First-principles data

Within transition-state theory on optB88-vdW//r2SCAN+rVV10 (no better than guessing on published processes), the initial uptake of RuO4 after the inhibitor 1,3-dimethylimidazol-2-ylidene (100 Pa; a full layer wherever it stays) on bare TiN(100) surface relative to an amorphous Si₃N₄ surface with NH₂ and NH densities of 4.3 and 4.3 nm⁻² (p_precursor = 10 Pa) (remark: r2SCAN+rVV10 missed its lab check on sticking probabilities; first steps on ideal surfaces, not a film's selectivity; one patch of a glass that a learned potential made; the slab has a lower form; this approach missed its lab check on selectivity; uptake on TiN(100) is rough) is found to have a base-10 logarithm of the TiN(100)-to-Si₃N₄ uptake rate ratio at 150 °C of 7.9 and a base-10 logarithm of the TiN(100)-to-Si₃N₄ uptake rate ratio at 250 °C of 7.3.